Simulation summary

We ran RPBE ΔSCF on r2SCAN+rVV10 geometries on a surface Cu atom (bonded to 9 Cu, and to N of the adsorbate; 0.3 Å above the adsorbate-free surface's top heavy atom; one of 2 alike) beside intact adsorbed Ti(NMe2)4 on bare Cu(111) surface (coverage 0.67 per nm²) (remark: its lab check passed, but had no case like this) and found that its binding energy of the Cu 2p3/2 photoemission line (zero at the Fermi level, calibrated using one measured line) is 932.59 eV and its Cu 2p3/2 core-level shift with respect to the substrate line is -0.22 eV.